First-principles data

r2SCAN+rVV10 gives the (101) facet of calcium D-gluconate (space group C2, no. 5) (terminated by H (out of HO<sub>2</sub>) over O, H, 2 H, 2 O (out of HO<sub>2</sub>) and H) an out-of-plane displacement of outer hydrogen atoms (positive away from the slab centre) of -0.41 angstrom.
DFT-HSE06 gives the (100) facet of HgCdTe<sub>2</sub> (space group P-4m2, no. 115) (terminated by HgTe over CdTe, from the bulk band edges) an ionization energy of 5.55 eV.
DFT-r2SCAN gives a dilute As solute in rock-salt TaC (space group Fm-3m) (remark: it replaces C; with a chemical potential of -0.36 eV for the replaced atom) an impurity solution energy relative to its pure element of 3.37 eV.
DFT-HSE06 predicts that the (010) surface of Bi(HSeO3)(SeO3) (space group Cmc21) (ending in O over H, from the bulk band edges) has an ionization energy of 7.68 eV.
DFT-HSE06 gives the (11-1) facet of Cu<sub>2</sub>Ga<sub>2</sub>TeSe<sub>3</sub> (space group C2, no. 5) (terminated by GaSe<sub>2</sub> over Cu, from the bulk band edges) a conduction band minimum below the vacuum level of 4.27 eV.
DFT-HSE06 predicts that dithallium oxide (space group R-3m, no. 166) has a computed monolayer band gap of 1.37 eV.
DFT-r2SCAN gives the (10-11) facet of PtGaO<sub>2</sub> (space group R-3m, no. 166) (terminated by half a plane of Pt over O) a directionally averaged tensile surface stress of 1.0 N/m.
DFT-r2SCAN predicts that the (11-20) facet of La<sub>6</sub>IrO<sub>12</sub> (space group R-3, no. 148) (terminated by La over O) has an on-site magnetic moment μ of the outermost Ir atoms of 1.11 Bohr magnetons.